Calculated properties

When gaseous GaF3(PMe3) (name: trifluoro(trimethylphosphine)gallium) is calculated with G0W0@ωB97X-D3(BJ)//ωB97X-D3(BJ) (remark: not checked against measurements), the binding energy of occupied level 8 (counted from the highest, with levels of like energy grouped) is 16.0 eV, the binding energy of occupied level 9 (counted from the highest, with levels of like energy grouped) is 16.3 eV, the binding energy of occupied level 10 (counted from the highest, with levels of like energy grouped) is 16.9 eV, the binding energy of occupied level 11 (counted from the highest, with levels of like energy grouped) is 19.4 eV, the binding energy of occupied level 12 (counted from the highest, with levels of like energy grouped) is 23.9 eV and the binding energy of occupied level 13 (counted from the highest, with levels of like energy grouped) is 25.9 eV.

We ran G0W0@ωB97X-D3(BJ)//ωB97X-D3(BJ) on gaseous Te(iPr)F (name: fluoro(isopropyl)tellurium) (remark: not checked against measurements) and found that its binding energy of occupied level 8 (counted from the highest, with levels of like energy grouped) is 15.0 eV, its binding energy of occupied level 9 (counted from the highest, with levels of like energy grouped) is 15.7 eV, its binding energy of occupied level 10 (counted from the highest, with levels of like energy grouped) is 16.2 eV, its binding energy of occupied level 11 (counted from the highest, with levels of like energy grouped) is 18.9 eV, its binding energy of occupied level 12 (counted from the highest, with levels of like energy grouped) is 20.7 eV and its binding energy of occupied level 13 (counted from the highest, with levels of like energy grouped) is 22.9 eV.

When gaseous ZnCl(Me-amd) (name: chloro(N,N'-dimethylacetamidinato)zinc) is calculated with G0W0@ωB97X-D3(BJ)//ωB97X-D3(BJ) (remark: not checked against measurements), the binding energy of occupied level 8 (counted from the highest, with levels of like energy grouped) is 13.9 eV, the binding energy of occupied level 9 (counted from the highest, with levels of like energy grouped) is 14.4 eV, the binding energy of occupied level 10 (counted from the highest, with levels of like energy grouped) is 14.7 eV, the binding energy of occupied level 11 (counted from the highest, with levels of like energy grouped) is 15.0 eV, the binding energy of occupied level 12 (counted from the highest, with levels of like energy grouped) is 15.9 eV and the binding energy of occupied level 13 (counted from the highest, with levels of like energy grouped) is 16.0 eV.

When gaseous Ga(EtCp) (name: (ethylcyclopentadienyl)gallium) is calculated with G0W0@ωB97X-D3(BJ)//ωB97X-D3(BJ) (remark: not checked against measurements), the binding energy of occupied level 8 (counted from the highest, with levels of like energy grouped) is 14.3 eV, the binding energy of occupied level 9 (counted from the highest, with levels of like energy grouped) is 14.6 eV, the binding energy of occupied level 10 (counted from the highest, with levels of like energy grouped) is 15.4 eV, the binding energy of occupied level 11 (counted from the highest, with levels of like energy grouped) is 16.7 eV, the binding energy of occupied level 12 (counted from the highest, with levels of like energy grouped) is 17.6 eV and the binding energy of occupied level 13 (counted from the highest, with levels of like energy grouped) is 18.0 eV.

When gaseous InMe2F (name: fluorodimethylindium) is calculated with G0W0@ωB97X-D3(BJ)//ωB97X-D3(BJ) (remark: not checked against measurements), the binding energy of occupied level 8 (counted from the highest, with levels of like energy grouped) is 22.2 eV, the binding energy of occupied level 9 (counted from the highest, with levels of like energy grouped) is 24.7 eV and the binding energy of occupied level 10 (counted from the highest, with levels of like energy grouped) is 33.5 eV.